Crystal  Symmetry  Case  Method  Remark  Result
CaMnSi  P4/nmm  neutral missing Ca atom, 24-atom supercell  r²SCAN+rVV10  -  density of states within about 0.4 eV of the Fermi energy 0.654 states/eV per atom; spin polarisation near the Fermi level -19.77 %; net spin magnetic moment per cell 21.42 μB; maximum spin magnetic moment on a single atom 2.769 μB
β-AgMgSb  -  neutral missing Ag atom, 24-atom supercell  WC  -  density of states within about 0.4 eV of the Fermi energy 0.305 states/eV per atom
Hf4Ti3N7  R-3m  O substitutional on N (site 1 of 4), 3.57% O doping  PBEsol  -  density of states within about 0.4 eV of the Fermi energy 0.343 states/eV per atom
Cu3Au-type Pt3Cd  -  neutral C interstitial, 32-atom supercell  AM05  -  density of states within about 0.4 eV of the Fermi energy 0.773 states/eV per atom
FeCoB2  Pmn21  -  LDA  -  density of states within about 0.4 eV of the Fermi energy 0.708 states/eV per atom; spin polarisation near the Fermi level -50.48 %; maximum spin magnetic moment on a single atom 1.021 μB
CuRh3  Pm-3m  -  PBEsol  doubtful  density of states within about 0.4 eV of the Fermi energy 1.489 states/eV per atom
CdMnTe2  P312  -  r²SCAN  not the ground state  density of states within about 0.4 eV of the Fermi energy 0.123 states/eV per atom; spin polarisation near the Fermi level 47.02 %; maximum spin magnetic moment on a single atom 4.440 μB
Ta3Nb5N8  Pm  Bi substituting for Nb (site 1 of 5), 1 in 10  r²SCAN  -  density of states within about 0.4 eV of the Fermi energy 0.203 states/eV per atom
cubic EuF2  -  -  PBEsol  -  density of states within about 0.4 eV of the Fermi energy 0.360 states/eV per atom; spin polarisation near the Fermi level 92.24 %; maximum spin magnetic moment on a single atom 6.664 μB
HfTi2N3  P-3m1  Sn substitutional on Ti, 1/8 substitution  optB88-vdW  -  density of states within about 0.4 eV of the Fermi energy 0.401 states/eV per atom
hcp Au  P63/mmc  -  vdW-DF-cx  doubtful  density of states within about 0.4 eV of the Fermi energy 0.273 states/eV per atom
Sn2Ge2C  Cm  -  AM05  doubtful  density of states within about 0.4 eV of the Fermi energy 0.147 states/eV per atom
Hf2ZrTa3N6  P3m1  -  WC  -  density of states within about 0.4 eV of the Fermi energy 0.295 states/eV per atom
Au2In2SnSb  Amm2  -  SCAN  -  density of states within about 0.4 eV of the Fermi energy 0.370 states/eV per atom
romarchite (SnO)  -  Sb substitutional on Sn, 6.25% Sb doping, +0.5% biaxial strain in the (001) plane  PBE+D3(BJ)  -  density of states within about 0.4 eV of the Fermi energy 0.068 states/eV per atom
SrHfRu2Si2  P4mm  neutral Ru antisite on the Hf site, 24-atom supercell  r²SCAN  -  density of states within about 0.4 eV of the Fermi energy 0.583 states/eV per atom